Computed values

gas-phase reaction CH3C(CH2)OH → CH3CCH + H2O
functional: RPBE//PBE0-D3(BJ)
remark: the same calculation in ωB97M-V missed its lab check on main-group barriers
activation enthalpy ΔH‡ at 298 K, one step: 304.7 kJ/mol

SiMe3(NMe2) adsorbed on dried amorphous SiO2, with strained, exposed Si and 1.4 free OH per nm², coverage 0.69 per nm², intact
functional: HSE06-D3//r2SCAN+rVV10
remark: the same calculation in r2SCAN+rVV10 missed its lab check; one small patch, and a learned potential made the glass; the surface is metastable, as it has a lower form
binding energy to the surface (negative if bound): -1.85 eV

WC (P-6m2), Ru migration by the vacancy mechanism, on C's site, paired with a vacancy of C
functional: optB86b-vdW on r2SCAN geometries
remark: the same calculation in r2SCAN missed its lab check; an upper bound
activation energy of diffusion at a fixed vacancy concentration: 2.25 eV

Si(110) with a monolayer of H (one on each outermost Si atom), etch step (*Si)(*SiH)2SiH + HF(g) → (*SiH)2SiHF + *SiH (HF breaking the Si-Si back bond), 1.25 nm² cell
functional: RPBE//r2SCAN+rVV10
remark: not checked against measurements
pre-reaction adsorption energy (negative = favorable): 0.00 eV
reaction energy ΔEr (product relative to isolated reactants): -0.34 eV

diamond (carbon), substitutional sodium atom (NaC), in its lowest form at each charge
functional: HSE06
remark: the spin is unsure
ΔV_rel (q = -1, EF = EV): 10.5 Å³
relaxation volume ΔV_rel of the -1 charge state, Fermi energy at the conduction band edge: 9.7 Å³
minimum dE_f/dε over defect orientations for biaxial tensile strain in the (001) plane, q = -1, EF at the VBM: -577 meV/%
largest (most positive) strain derivative of the formation energy among defect orientations, (001) biaxial tension, charge state -1, Fermi level at the valence band maximum: -529 meV/%
rate of change of the formation energy with uniaxial-stress tensile strain along [110], q = -1, Fermi energy at the valence band edge, lowest value over orientations: -289 meV/%
maximum strain derivative of the defect formation energy over orientations, uniaxial tension along [110], charge state -1, Fermi level at the VBM: -262 meV/%

copper cluster containing 5 atoms, supported on platinum(111), lowest heaped or upright form
functional: r2SCAN+rVV10
remark: the program warned about an electronic state
smallest Cu-Cu separation within the cluster: 2.33 Å
nearest-neighbour distance to surface Pt: 2.50 Å
net Bader charge of the cluster: 1.03 e
cluster-projected net spin moment, Hirshfeld scheme: 0.0 μB
cluster/support interaction energy with the isolated cluster kept at its adsorbed geometry (positive for attraction): 10.27 eV

gas-phase dissociation Ti(OiPr)4 → Ti(OiPr)3 + OiPr
functional: PBE0-D3(BJ)//ωB97X-D3(BJ)
remark: not checked against measurements
bond dissociation energy D_0: 4.00 eV

InAs (F-43m), intrinsic stacking fault on (111), under 3% tensile strain along the plane's normal, counting the work against that constant stress
functional: PBEsol on r2SCAN geometries
potential energy offset for electrons across the fault, cation-face side minus anion-face side: 0.012 eV